DFT results

r2SCAN+rVV10 gives a neutral Sb vacancy in CaSb2Te4 (space group #166) a change in net spin moment caused by a single vacancy of 0.00 μB.
r2SCAN+U gives a neutral O vacancy in Li10Co(AsO4)4 (space group #6) a change in net spin moment caused by a single vacancy of 0.00 μB.
r2SCAN meta-GGA gives a neutral Se vacancy in Sc6GeSe5 (space group #12) a change in net spin moment caused by a single vacancy of 0.00 μB.
r2SCAN meta-GGA predicts that a neutral Zn vacancy in wurtzite-stannite Cu2ZnGeS4 (space group Pmn21) has a change in net spin moment caused by a single vacancy of 0.00 μB.